{"formula": "AlMe2Cl adsorbed on hydroxylated bixbyite Y2O3(111), with 3.1 bridging OH per nm²", "case": "molecular adsorbate, areal density 0.52 nm⁻²", "xc": "RPBE-D3//r2SCAN+rVV10", "remark": "not checked against measurements", "adsorption energy with respect to 1/2 (AlMe2Cl)2(g) [eV]": -2.31}
{"formula": "InGaZnO4 in the amorphous phase", "case": "H atom (of a hydroxyl; nearest O at 1.035 and 1.48 Å; its O has Ga at 1.86 Å (which has 5 O), In at 2.17 Å (6 O)) at interstitial H (charge +1; as a hydroxyl; nearest metals Ga at 2.3 Å, Zn at 2.6 Å, In at 2.8 Å, In at 2.9 Å and In at 3.0 Å)", "xc": "r2SCAN", "remark": "such values missed their lab check, which had only other elements; a learned potential made the glass; includes a lasting rearrangement of the glass", "²H quadrupole coupling constant C_Q [MHz]": 0.129, "electric field gradient asymmetry parameter": 0.07}
{"formula": "amorphous SiO2 with 4.1 OH groups/nm²", "case": "N atom (bonded to 3 C; one of 2 alike) of intact adsorbed 1,3-dimethylimidazol-2-ylidene, at a coverage of 0.69/nm²", "xc": "r2SCAN on r2SCAN+rVV10 geometries", "remark": "one small patch, and a learned potential made the glass; the surface is metastable, as it has a lower form; at best metastable, as a reacted form is lower", "ground-state Bader charge of N [e]": -1.32, "Q_Bader of N (final state, incl. core-hole charge) [e]": -1.21, "Bader electrons gained by the adsorbate upon core-hole creation (overestimates the charge transfer)": 0.14}
{"formula": "gaseous GaHF2⁺", "case": "doublet, rearranged, cation of: difluorohydridogallium", "xc": "ωB97X-D3(BJ)", "distance between Ga and H [Å]": 2.741, "minimum internuclear distance r_min(Ga–F) [Å]": 1.718}
{"formula": "MoSi2", "sg": "I4/mmm", "case": "C11b-type structure, isotropic in-plane tensile strain in (110), perpendicular lattice spacing optimized", "xc": "r2SCAN", "lowest vibrational frequency of a small supercell biaxially strained by 8% (rigid translations removed, imaginary shown as negative) [THz]": 2.02}
{"formula": "the gas-phase dissociation AlMe2(OPh) → AlMe(OPh) + CH3", "xc": "ωB97M-V//ωB97X-D3(BJ)", "remark": "not checked against measurements", "0 K bond dissociation energy [eV]": 3.66}
{"formula": "HfCl4 adsorbed on the W(110)(2×1)-O surface with O in threefold hollows at 1/2 ML", "case": "molecular adsorbate, areal density 0.88 nm⁻²", "xc": "rev-vdW-DF2", "remark": "not checked against measurements; partly dissociated, with a bond stretched by over 18%; at best metastable, as a reacted form is lower in r2SCAN+rVV10", "binding energy to the surface (negative if bound) [eV]": -1.79}
{"formula": "interstitial H in amorphous In-Ga oxide (In:Ga = 3:1)", "xc": "HSE06 (relaxed in HSE06)", "remark": "a learned potential made the glass; probably too shallow; leaves out levels buried in the valence band; some of its traps are shallow in r2SCAN, and may ionise in a larger cell", "std. dev. over sites of the occupied H KS level, charge -1 [eV]": 0.23}
{"formula": "hydroxylated m-HfO2(-111) with terminal and bridging OH coverages of 2.3 and 2.3 nm⁻²", "case": "C atom (bonded to 3 C) of intact adsorbed benzaldehyde, at a coverage of 0.76/nm²", "xc": "HSE06 ΔSCF on r2SCAN+rVV10 geometries", "remark": "its lab check passed, but had no case like this", "EB(C 1s) (adsorbate-free surface E_vac = 0, calibrated to one experimental line) [eV]": 290.90}
{"formula": "Al2O3", "case": "knocked-on oxygen atom, corundum structure, PKA coordinated by 4 Al, 190-atom supercell at 0 K, recoil direction [0.96 -1 0.04 0.74], 29° from the direction to a bonded neighbor, impact parameter 0.8 Å with the O atom 2.6 Å ahead, single trajectory, PKA energy 46.9 eV", "xc": "r2SCAN molecular dynamics", "potential energy increase ΔU with respect to the ideal lattice after 311.82 fs [eV]": 19.30, "potential energy increase ΔU with respect to the ideal lattice after 469.31 fs [eV]": 15.49}
{"formula": "a-Al2O3 on a-InGaZnO4", "case": "Ga atom (bonded to 4 O at 1.83 to 1.89 Å; 2.6 Å from the defect's centre; 0.8 Å into the amorphous InGaZnO4 from the interface) at an O vacancy with added 2 H (charge +4; 1.8 Å into the amorphous InGaZnO4 from the interface) in a stack", "xc": "PBEsol ΔSCF on HSE06 geometries", "remark": "atoms' shifts narrowly missed their lab check; one small model of the interface; includes a wider rearrangement of the stack; atoms move off their sites; the passivant doesn't stay bonded at the defect; the defect has rebonded away from its first site", "ΔBE (Ga 2p, same atom, with defect minus without) [eV]": 1.11, "initial-state contribution to the Ga 2p core-level shift relative to the same atom without the defect [eV]": 1.11, "final-state contribution to the Ga 2p core-level shift relative to the same atom without the defect [eV]": 0.00}
{"formula": "A-La2O3", "case": "point defect F_i", "xc": "DD-RSH-CAM", "remark": "a lower state may be missing; r2SCAN misplaces the host's 4f levels; the host's gap may be too wide; the guest may have taken a host atom's site; this method missed its lab check", "trap level Et − Ev (1−/1+) [eV]": 2.47, "trap depth Ec − Et (1−/1+) [eV]": 3.82}